Formula	System	Theory	Remark	Isotropic part of the ²⁵Mg hyperfine tensor [MHz]	b(²⁵Mg) = (A∥ − a)/2 [MHz]
MgO (magnesium oxide)	point defect Nb_Mg, charge +2, spin 1/2, about D4h symmetry, nucleus: Mg with 6 O at 2.05 to 2.15 Å, 3.04 Å from the atom with the most spin, mean of 4 alike	r2SCAN on HSE06 geometries	the isotropic part lacks core polarization	-1.08	-0.13